Formula & System & Functional & Remark & Energy barrier for the surface reaction from the adsorbed initial state [eV] \\
\hline
the reaction Mo(acac)3* → Mo(CH3C(O)CC(CH3)O)(acac)2* + H* on Mo(110) precovered with 4.6 CH3 per nm² & 1.75 nm² cell, acac: acetylacetonate & RPBE//rev-vdW-DF2 & the reactant is unbound in this method, so this means little & 0.74 \\